GePPd<sub>5</sub> (#123) was studied in GGA-PBEsol, where its N(E) within ~0.2 eV of E<sub>F</sub> equals 0.429 states/eV per atom, its isotropic shear modulus μ (Hill approximation) equals 53.91 GPa, its VRH Young's modulus equals 147.7 GPa, its C11 equals 250.4 GPa, its C12 equals 190.0 GPa and its C13 equals 141.1 GPa.